DFT results

According to PET-MAD-S 1.6 (machine-learned potential), the (100) surface of Si5C3Ge2 (C2) (15.3 Å film) (remark: doubtful: the cells may differ in a second way, such as a distortion that only some of them made, so their differences needn't come from the stated change) has a surface energy of 1.75 J/m^2.
At the r²SCAN+rVV10 level, a neutral Hf vacancy (site 1 of 2) in Hf3ZrC4 (Pmmm) (32-atom cell) shows a density of states within about 0.4 eV of the Fermi energy of 0.240 states/eV per atom.
According to HSE06 hybrid DFT, Te incorporated on the As sublattice in hexagonal AsBe$_{2}$K$_{2}$P (P$\bar{6}$m2) (1 out of 4) has a calculated maximum bandgap in the neighbourhood of the Fermi energy of 1.593 eV and a calculated energy of the lowest unoccupied state relative to the highest occupied state of 0.000 eV.
At the BLYP level, L12 Pt$_{3}$V(111) (6.7 Å thin film) (remark: doubtful: it includes the strain energy of another functional's geometry) shows a surface energy of 1.25 J/m^2.